With r²SCAN, we obtain for SnSi3C4 [P-43m] (-0.8% uniaxial strain along [111]) a calculated minimum vertical band gap of 2.051 eV.

Calculations on ordered Hf0.75Zr0.25S2 [P2/m, No. 10] with HSE06@PBE yield a calculated minimum vertical band gap of 1.860 eV.